Computed values

| formula | symmetry | theory | remark | computed bandgap energy [eV] |
|---|---|---|---|---|
| YbSO4 | Cmcm | HSE06 | - | 3.32 |
| BaFe₄HoO₇ | C2, #5 | r2SCAN+U | 4f levels left out | 1.26 |
| CuLuRaSe₃ | Cmcm, #63 | DD-r2SCANH with spin-orbit coupling | - | 2.08 |
| HgTe₂Tl₂ | Ibam, #72 | HSE06 | - | 0.50 |